Calculated properties

Q: What does r²SCAN give for orthorhombic BaSrCuO2F2 [Cmcm]?
A: The E_f is -2.8 eV per atom.

Task: estimate the vdW-DF2 result for orthorhombic Ta5NbC2As2 [Amm2] (remark: doubtful).
Answer: D(E) averaged from about 0.2 eV below to about 0.2 eV above E_F 0.493 states/eV per atom

Task: estimate the HSE06 result for rhombohedral PbSrPBr [R3m].
Answer: theoretical lowest direct bandgap 1.958 eV

Q: What does PBEsol+DMFT give for CaLa2RhO6 [R-3] (-2.25% biaxial strain in the (0001) plane)?
A: The largest lasting magnetic moment of any d shell in the paramagnetic regime is 0.805 μB and the max. instantaneous d moment is 1.398 μB.

Q: What does HSE06+D3(BJ) give for trigonal Ga5Al3Se5S3 [P3m1] (at p = 3 GPa)?
A: The theoretical bandgap energy is 1.4 eV.

Q: What does PET-MAD-S 1.6 (machine-learned potential) give for Hg2Cd4S3Se3 [P3m1] (+0.8% biaxial strain in the (0001) plane)?
A: The ΔE vs. the undeformed cell is 0.932 meV per atom and the mean in-plane stress (negative in compression) is 0.683 GPa.

Task: estimate the TASK result for rhombohedral ordered Mg0.5Zn0.5Se [R3m].
Answer: electron effective mass m* 0.21 m_e

Task: estimate the PBEsol result for monoclinic ordered Sn2.5Si0.5C2 [Cm] (at p = 16 GPa).
Answer: volume 15 A^3/atom

Q: What does r2SCAN+rVV10 give for hexagonal titanium monosulfide [P-6m2]?
A: The D(E) averaged from about 0.2 eV below to about 0.2 eV above E_F is 0.163 states/eV per atom and the mean Fermi speed is 2.523 10⁵ m/s.

Q: What does r2SCAN+rVV10 give for hexagonal Ta2MoTe6 [P-6m2]?
A: The D(E) averaged from about 0.2 eV below to about 0.2 eV above E_F is 0.567 states/eV per atom.

Q: What does MVS give for tetragonal Mo3Cr5 [P4/mmm]?
A: The D(E) averaged from about 0.2 eV below to about 0.2 eV above E_F is 0.649 states/eV per atom.

Q: What does MACE-MPA-0 (machine-learned potential) give for tetragonal NpCuAsO [P4/nmm]?
A: The VRH shear modulus G is 45.26 GPa, the E_Hill is 117.3 GPa, the C11 is 177.4 GPa, the C12 is 49.62 GPa, the C13 is 76.60 GPa and the C33 is 112.4 GPa.